First-principles data

At the r2SCAN+U+rVV10 level, Mn3In2I8 [C2/m] shows a volume of 38 Å3/atom.
According to r2SCAN, GaLa4Ge3 [Pmm2] has a volume of 27 Å3/atom.